DFT results

When the N-decorated V_O near the interface between the (001) face of monoclinic HfO2 and amorphous SiO2 (5.9 Å from interface 1 in m-HfO2) is calculated with HISS (remark: one site in one model; a nearby site is lower; a lower state of another sort isn't counted; the same calculation in HSE06 missed its lab check), the transition level above valence band of monoclinic HfO2 (+5/+4) is 0.76 eV.